Within LDA, ZnHgTe₂ (R3m, rhombohedral) (biaxial ε∥ = +1%, (0001) plane) is found to have a lowest optical phonon at the zone centre (negative if imaginary) of 28.43 cm⁻¹.
SnSi₅ (P3m1, trigonal) was studied in LDA, where its lowest optical phonon at the zone centre (negative if imaginary) equals 69.62 cm⁻¹.
LaAuAl₃ (I4mm, tetragonal) (pressure: 6 GPa) was studied in BLYP, where its lowest optical phonon at the zone centre (negative if imaginary) equals 73.68 cm⁻¹.
Within PBE, HfO₂ (hafnium dioxide) (P4₂/nmc, tetragonal) (biaxial ε∥ = -2%, (110) plane) is found to have a lowest optical phonon at the zone centre (negative if imaginary) of 86.12 cm⁻¹ and a mean electronic relative permittivity of 5.067. When unstrained HfO2 (phase not stated) is measured, the electronic permittivity is 4 (refractive index squared).
Within PBE, B3 aluminium phosphide (shear strain of +1.12% between the [110] and [001] directions) is found to have a lowest optical phonon at the zone centre (negative if imaginary) of 432.0 cm⁻¹.
HgSe (mercuric selenide) (P3₂21, trigonal) was studied in PBE, where its lowest optical phonon at the zone centre (negative if imaginary) equals 25.02 cm⁻¹.
HfPtSn (F4̄3m, cubic) was studied in r2SCAN, where its lowest optical phonon at the zone centre (negative if imaginary) equals 153.2 cm⁻¹, its mean electronic relative permittivity equals 14.75, its long-wavelength refractive index (mean over directions) equals 3.840 and its birefringence (extraordinary less ordinary index) equals 0.000.
KTlSnF₆ (P3m1, trigonal) was studied in PBE, where its lowest optical phonon at the zone centre (negative if imaginary) equals -42.66 cm⁻¹, its mean electronic relative permittivity equals 2.459, its long-wavelength refractive index (mean over directions) equals 1.568 and its birefringence (extraordinary less ordinary index) equals -0.026.
SnO (stannous oxide) (Pmn2₁, orthorhombic) (biaxial ε∥ = -1%, (010) plane) was studied in LDA, where its lowest optical phonon at the zone centre (negative if imaginary) equals 99.17 cm⁻¹.
Al2PAs (Pm) (+0.8% uniaxial strain along [010]) was studied in PBE, where its lowest optical phonon at the zone centre (negative if imaginary) equals 73.05 cm⁻¹, its mean electronic relative permittivity equals 8.814 and its long-wavelength refractive index (mean over directions) equals 2.969.
Within PBEsol, KAsO₂ (potassium arsenite) (R3̄m, rhombohedral) is found to have a lowest optical phonon at the zone centre (negative if imaginary) of -221.4 cm⁻¹.
TiTaMoSi6 (P2) was studied in SevenNet-l3i5 (machine-learned potential), where its lowest optical phonon at the zone centre (negative if imaginary) equals 106.7 cm⁻¹.
Within PET-OMAD-S (machine-learned potential), CdZnTiSe₄ (I4̄, tetragonal) is found to have a lowest optical phonon at the zone centre (negative if imaginary) of 56.80 cm⁻¹.
Within LDA, NaAsF₄ (R3̄m, rhombohedral) is found to have a lowest optical phonon at the zone centre (negative if imaginary) of -178.3 cm⁻¹.
Within PET-MAD-S 1.6 (machine-learned potential), WAsO₅ (Pnma, orthorhombic) is found to have a lowest optical phonon at the zone centre (negative if imaginary) of -61.85 cm⁻¹.
Sb₃AlPAs₃ (Pm, monoclinic) was studied in PBEsol, where its lowest optical phonon at the zone centre (negative if imaginary) equals 48.37 cm⁻¹.
Within r2SCAN+rVV10, tellurium-I (biaxial ε∥ = -2.25%, (0001) plane) is found to have a lowest optical phonon at the zone centre (negative if imaginary) of 86.15 cm⁻¹.
alpha′-Ag₃In was studied in MACE-MPA-0 (machine-learned potential), where its lowest optical phonon at the zone centre (negative if imaginary) equals 81.97 cm⁻¹.
Zr₅SiN₈ (I4̄, tetragonal) was studied in PET-OMat-S (machine-learned potential), where its lowest optical phonon at the zone centre (negative if imaginary) equals 79.20 cm⁻¹.
Within CHGNet 0.3.0+D3(BJ) (machine-learned potential), ScHO₂ (Cmc2₁, orthorhombic) (pressure: 4 GPa) is found to have a lowest optical phonon at the zone centre (negative if imaginary) of 137.5 cm⁻¹.
Within PBE, CsLiCrO₄ (cesium lithium chromate) (F4̄3m, cubic) is found to have a lowest optical phonon at the zone centre (negative if imaginary) of -37.44 cm⁻¹, a mean electronic relative permittivity of 2.685, a long-wavelength refractive index (mean over directions) of 1.639 and a birefringence (extraordinary less ordinary index) of 0.000.
Within MEAM (force field), Pt₃Cu (Pmmm, orthorhombic) (pressure: 10 GPa) is found to have a lowest optical phonon at the zone centre (negative if imaginary) of 95.08 cm⁻¹.
Within SevenNet-l3i5 (machine-learned potential), BiRuO₃ (R3c, rhombohedral) is found to have a lowest optical phonon at the zone centre (negative if imaginary) of 80.13 cm⁻¹.
HfSi₂GeO₈ (P2/m, monoclinic) was studied in MACE-MPA-0+D3(BJ) (machine-learned potential), where its lowest optical phonon at the zone centre (negative if imaginary) equals 134.7 cm⁻¹.
Within PBE, KMgLaMoO6 (F-43m) is found to have a lowest optical phonon at the zone centre (negative if imaginary) of -190.2 cm⁻¹.
BiSbS₃ (R3m, rhombohedral) (at the lattice parameters of BiSbSe₃) was studied in PET-OMat-S+D3(BJ) (machine-learned potential), where its lowest optical phonon at the zone centre (negative if imaginary) equals 39.06 cm⁻¹.
Hg₄SSe₃ (Pm, monoclinic) was studied in PET-MAD-S 1.6+D3(BJ) (machine-learned potential), where its lowest optical phonon at the zone centre (negative if imaginary) equals 15.01 cm⁻¹.
Mg₂SiO₄ (magnesium orthosilicate) (P3̄m1, trigonal) was studied in r2SCAN+D3(BJ), where its lowest optical phonon at the zone centre (negative if imaginary) equals 152.8 cm⁻¹.
TiNb7N8 (Cmmm) was studied in PET-OMAD-S (machine-learned potential), where its lowest optical phonon at the zone centre (negative if imaginary) equals -172.3 cm⁻¹.
Within LDA, Al2BiAs (P-4m2) is found to have a lowest optical phonon at the zone centre (negative if imaginary) of 61.19 cm⁻¹.
Within PET-OMat-S (machine-learned potential), Ir₃NiGe₂Si₂ (Pm, monoclinic) is found to have a lowest optical phonon at the zone centre (negative if imaginary) of 84.62 cm⁻¹.
Within r2SCAN, GeSi₃ (Pmn2₁, orthorhombic) is found to have a lowest optical phonon at the zone centre (negative if imaginary) of 80.16 cm⁻¹.